Calculated properties

According to GGA-PBEsol, AsGa3P2 [P3m1] (applied [11-20]–[0001] shear of +4.5%) has a calculated min. direct gap of 1.085 eV.

According to GGA-PBEsol, B2 AuY has a crystallographic density Dx of 10.63 g/cc, a mean nearest-neighbor separation of 3.072 Å, a unit-cell parameter a of 3.547 Å and a mean Y-site bond distance (CN = 8) of 3.072 Å. Experiment gives it a = 3.559 Å (CsCl type, 298 K).

At the GGA-PBE level, Ga5InN6 [P2/m] (at the lattice parameters of Sc5InN6) shows a mean nearest-neighbor separation of 2.094 Å and a mean Ga-site bond distance (CN = 6) of 2.271 Å.

According to SevenNet-0 (machine-learned potential), Ag4HfSe2S2 [P-421m] has a frequency of the lowest Γ-point optical mode (negative values denote imaginary frequencies) of 11.95 cm-1.

According to r²SCAN, γ-HTi [P42/mmc] (+2.4% equibiaxial strain in (001)) has a DOS within ~0.2 eV of EF of 0.521 states/eV per atom, an average vF of 2.785 10⁵ m/s, a strain-induced change in total energy of 6.277 meV/atom and an average in-plane stress (tensile positive) of 4.266 GPa.

According to BLYP, Ba2HfMnO6 [P4/mmm] (remark: not the ground state; doubtful: it includes the strain energy of another functional's geometry) has a formation enthalpy of -3.0 eV/atom.

According to GGA-PBEsol, LaBa2Cu3O7 [Pmmm] has an average volume per atom of 14 Å³/atom.

According to PET-OMAD-S (machine-learned potential), Zr2PtNi [Amm2] (+1.5% biaxial strain in the (001) plane) has an average volume per atom of 18 Å³/atom.